| crystal | symmetry | method | result | expt. |
|---|---|---|---|---|
| LaOCl | R3̄m | DFT (r2SCAN) | density 4.49 g/cm³; energy above competing phases 108 meV/atom; cohesive energy 6.09 eV/atom | LaOCl (PbFCl type, P4/nmm): density 5.41 g/cm³ (X-ray density from lattice constants, X-ray diffraction) |
| Li2MgAl3 | I41/amd | DFT (PBEsol) | density 1.94 g/cm³; states at Fermi level 0.37 per eV per atom | - |